Calculated properties

Sc₂AuIn (P4/mmm) was studied in PBEsol, where its density of states within about 0.2 eV of the Fermi level equals 0.777 states/eV per atom, its mean Fermi velocity equals 3.371 10⁵ m/s, its Young's modulus (Hill average) equals 81.97 GPa, its elastic constant C11 equals 111.2 GPa, its elastic constant C12 equals 74.03 GPa and its elastic constant C13 equals 83.82 GPa.

Within LDA (VWN), MgZnSiAl₂ (I4mm) is found to have a density of states within about 0.2 eV of the Fermi level of 0.319 states/eV per atom.

CaRu₂BPb₂ (P4/mmm) was studied in PET-OMAD-S (machine-learned potential), where its bulk modulus equals 97 GPa.

Hf₃Co₂Pt₂Si₅ (Pmm2) was studied in HSE06, where its theoretical band gap equals 0.00 eV.

AlNbO4 (Cmcm) was studied in BLYP, where its hole mass (harmonic mean over directions) equals 1.422 m_e.

BaAgPO₄ (I4̄) was studied in r2SCAN, where its onset of strong absorption (10 per μm) equals 5.907 eV, its reflectance at 589 nm equals 6.661 %, its refractive index at 589 nm equals 1.696, its extinction coefficient at 589 nm equals 0.000, its refractive index at 193 nm equals 2.127 and its extinction coefficient at 193 nm equals 0.410.

Within PBEsol, B2 barium sulfide is found to have a hole mass (harmonic mean over directions) of 0.426 m_e.

Within r2SCAN, Ni₅CuGa₄ (P4/mmm) (-2.4% biaxial strain in the (001) plane, other dimensions held) is found to have a density of states within about 0.2 eV of the Fermi level of 0.429 states/eV per atom and a mean in-plane stress, positive in tension of -9.892 GPa.

Within SCAN, aluminum tetraoxycarbide (Al₄CO₄) (Cmc2₁) is found to have a theoretical smallest direct gap of 4.449 eV.

Within HSE06, AgMnTiS₄ (Imma) (-3% biaxial strain in the (001) plane) is found to have a largest spin moment on one atom of 3.942 μB.

Mn₂CrSi (I4/mmm) was studied in PBEsol (remark: doubtful; without LO-TO splitting), where its highest zone-center phonon equals 391 cm-1.

Within PBEsol, Ba₆As₃P (Cm) is found to have a volume of 36.2 Å³/atom.

CrWN₂ (Pmm2) was studied in r2SCAN, where its longest distance from W to its first shell of neighbours equals 2.139 Å.

Within PBEsol, MoRh₅ (Cmmm) is found to have a volume of 13.7 Å³/atom.

SrLa2Te2F4 (I4/mmm) was studied in r2SCAN, where its lowest optical phonon at the zone centre (negative if imaginary) equals 62.64 cm⁻¹.

SmNiRuGe₂ (I4̄m2) (at 1.5 GPa) was studied in HSE06, where its density of states within about 0.2 eV of the Fermi level equals 0.368 states/eV per atom, its spin polarisation near the Fermi level equals 34.74 % and its largest spin moment on one atom equals 5.798 μB.